compound & system & method & remark & result \\
\hline
the reaction Al(C2H5)2(Cp)* → Al(C2H5)(Cp)* + C2H5* on Al-terminated Ni2Al3(10-11) & - & r2SCAN+rVV10//rev-vdW-DF2 & the same calculation in rev-vdW-DF2 missed its lab check; an adsorbate's ring lies on the surface, and has nearly left its metal; no saddle was found on the path & barrier along the proposed path, relative to the adsorbed reactant 0.21 eV \\
the reaction SiBrCH3* → SiCH3* + Br* on W(110) & - & optB88-vdW//rev-vdW-DF2 & the same calculation in rev-vdW-DF2 missed its lab check; no saddle, as the path falls straight to the products & barrier along the proposed path, relative to the adsorbed reactant 0.09 eV \\
the reaction AlBrI3* → AlBrI2* + I* on Al-terminated D023-ZrAl3(110) & - & optB88-vdW//rev-vdW-DF2 & the same calculation in rev-vdW-DF2 missed its lab check; no saddle, as the path falls straight to the products & barrier along the proposed path, relative to the adsorbed reactant 0.13 eV \\
Ni(PF$_3$)$_4$* ⟶ Ni(PF$_3$)$_3$* + PF$_3$* on Al/Ni-terminated NiAl(110) with a C$_2$H$_5$ areal density of 4.9 per nm² & simulation cell of 1.64 nm² in the surface plane & rev-vdW-DF2 & this method missed its lab check on clean surfaces' barriers; no saddle was found on the path & barrier along the proposed path, relative to the adsorbed reactant 1.44 eV; energy of the highest point on the proposed path relative to the gas-phase reactant 0.96 eV; E$_{max}$(covered) − E$_{max}$(clean) along the proposed path, each referenced to the gas 0.12 eV \\
the reaction AlH2(Cp)* → AlH2* + (Cp)* on Al/Cu-terminated θ-CuAl2(101) & - & r2SCAN+rVV10//rev-vdW-DF2 & the same calculation in rev-vdW-DF2 missed its lab check; no saddle was found on the path & barrier along the proposed path, relative to the adsorbed reactant 0.47 eV; energy of the highest point on the proposed path relative to the gas-phase reactant -1.33 eV \\
the reaction SiHCl2* → SiHCl* + Cl* on Si-terminated tetragonal MoSi2(112) & - & r2SCAN+rVV10//rev-vdW-DF2 & the same calculation in rev-vdW-DF2 missed its lab check; no saddle, as the path falls straight to the products & barrier along the proposed path, relative to the adsorbed reactant 0.27 eV \\
decomposition of surface-bound O$_2$ to 2 surface-bound oxygen atoms on Rh(211) already carrying 7.5 O per nm² & simulation cell of 1.07 nm² in the surface plane & r2SCAN+rVV10//rev-vdW-DF2 & the same calculation in rev-vdW-DF2 missed its lab check on clean surfaces' barriers; an adsorbed state may be short-lived; the layer rearranges into a higher form than its reference, and a lower one may exist; no saddle, as the path falls straight to the products; the slab's lower magnetic state isn't used; the top lies below the separated reactants or products & barrier along the proposed path, relative to the adsorbed reactant -0.02 eV \\
TiCl* to Ti* + Cl* step over Al-terminated Al$_3$Ti(110) pre-covered by Al(CH$_3$) at 5.7 per nm² & simulation cell of 1.4 nm² in the surface plane & optB88-vdW//rev-vdW-DF2 & the same calculation in rev-vdW-DF2 missed its lab check on clean surfaces' barriers; the layer has a lower arrangement that the search missed; the search may have missed a lower arrangement of the layer; no saddle, and the path may rise further & barrier along the proposed path, relative to the adsorbed reactant 1.01 eV \\
reaction Mo(CH2CHCH2)Cp(CO)2* → MoCp(CO)2* + CH2CHCH2* on Mo(110) precovered with 9.1 NH per nm² & simulation cell of 1.75 nm² in the surface plane & optB88-vdW//rev-vdW-DF2 & the same calculation in rev-vdW-DF2 missed its lab check on clean surfaces' barriers; the layer has a lower arrangement that the search missed; the layer rearranges into a higher form than its reference, and a lower one may exist; the barrier may be far too high, as the top wasn't joined to the reactant; no saddle, as the path falls straight to the products & barrier along the proposed path, relative to the adsorbed reactant 0.35 eV; energy of the highest point on the proposed path relative to the gas-phase reactant -2.34 eV \\
the reaction RuOF4* → RuF4* + O* on Ru(0001) precovered with 11.8 Si per nm² & 1.02 nm² cell & rev-vdW-DF2 & this method missed its lab check on clean surfaces' barriers; the surface itself rearranges; an adsorbed state may be short-lived; it may split as it lands; the layer has a lower arrangement that the search missed; no saddle was found on the path; further bonds break past the saddle & barrier along the proposed path, relative to the adsorbed reactant 0.00 eV \\
reaction Ru(CO)4* → Ru(CO)3* + CO* on Ru/Si-terminated CsCl-type RuSi(110) precovered with 6.2 CH3 per nm² & simulation cell of 0.97 nm² in the surface plane & RPBE//rev-vdW-DF2 & the surface itself rearranges; an adsorbed state may be short-lived; the layer rearranges into a higher form than its reference, and a lower one may exist; no saddle, as the path falls straight to the products; the top lies below the separated reactants or products & barrier along the proposed path, relative to the adsorbed reactant -0.21 eV \\
dissociation of adsorbed Al(CH$_3$CH(CH$_2$)CH$_3$)(Cp) into adsorbed Al(Cp) and CH$_3$CH(CH$_2$)CH$_3$ fragments on the Al/Ru-terminated RuAl(110) surface & - & optB88-vdW//rev-vdW-DF2 & the same calculation in rev-vdW-DF2 missed its lab check; an adsorbate's ring lies on the surface, and has nearly left its metal; the barrier may be far too high, as the top wasn't joined to the reactant; no saddle, as the path falls straight to the products & barrier along the proposed path, relative to the adsorbed reactant 0.84 eV \\
the reaction Ir(acac)(CO)2* → Ir(CO)2* + acac* on Ir(111) precovered with 11.2 Al per nm² & 1.61 nm² cell, acac: acetylacetonate & rev-vdW-DF2 & this method missed its lab check on clean surfaces' barriers; the surface itself rearranges; a bond is so stretched that an adsorbate may be little more than its pieces; the layer rearranges into a higher form than its reference, and a lower one may exist; it may split as it lands; the search may have missed a lower arrangement of the layer; no saddle was found on the path & barrier along the proposed path, relative to the adsorbed reactant 0.08 eV \\
the reaction Al(CH3)2Cl* → Al(CH3)2* + Cl* on Al-terminated Al3Ta(110) precovered with 17.9 Ta per nm² & 1.4 nm² cell & rev-vdW-DF2 & this method missed its lab check on clean surfaces' barriers; a bond is so stretched that an adsorbate may be little more than its pieces; an adsorbed state may be short-lived; it may split as it lands; no saddle was found on the path & barrier along the proposed path, relative to the adsorbed reactant 0.24 eV \\
reaction Si3H8* → SiH3SiH2* + SiH3* on Ni/Si-terminated NiSi(111) precovered with 1.9 Me-amd per nm² & 1.54 nm² cell, Me-amd: N,N'-dimethylacetamidinate & rev-vdW-DF2 & this method missed its lab check on clean surfaces' barriers; the layer rearranges into a higher form than its reference, and a lower one may exist; an adsorbed state may be short-lived; it may split as it lands; the search may have missed a lower arrangement of the layer; the barrier may be far too high, as the top wasn't joined to the reactant; no saddle, as the path falls straight to the products & barrier along the proposed path, relative to the adsorbed reactant 0.51 eV \\
the reaction Co(tmeda)Cl2* → CoCl2* + tmeda* on Co/Si-terminated CoSi(100) precovered with 5.1 CH3 per nm² & 1.56 nm² cell, tmeda: tetramethylethylenediamine & RPBE//rev-vdW-DF2 & no saddle was found on the path; the reactant is unbound in this method, so this means little; the top lies below the separated reactants or products & barrier along the proposed path, relative to the adsorbed reactant -0.12 eV \\
the reaction SiF2I* → SiF2* + I* on Si/Ti-terminated Ti5Si3(0001) & - & RPBE//rev-vdW-DF2 & the program warned about an electronic state; the barrier may be far too high, as the top wasn't joined to the reactant; no saddle, as the path falls straight to the products & barrier along the proposed path, relative to the adsorbed reactant 0.66 eV \\
elementary step Pt(PF$_3$)$_2$* + * → Pt(PF$_3$)* + PF$_3$* on Pt(111) & - & RPBE//rev-vdW-DF2 & the barrier may be far too high, as the top wasn't joined to the reactant; no saddle, as the path falls straight to the products & barrier along the proposed path, relative to the adsorbed reactant 0.54 eV \\
RhF$_6$* → RhF$_5$* + F* (MnP-type RhSi(011), b < a < c, Si-terminated, precovered with 12.6 Si nm⁻²) & simulation cell of 1.58 nm² in the surface plane & RPBE//rev-vdW-DF2 & the surface itself rearranges; the layer rearranges into a higher form than its reference, and a lower one may exist; an adsorbed state may be short-lived; it may split as it lands; the search may have missed a lower arrangement of the layer; no saddle was found on the path; further bonds break past the saddle & barrier along the proposed path, relative to the adsorbed reactant 0.01 eV \\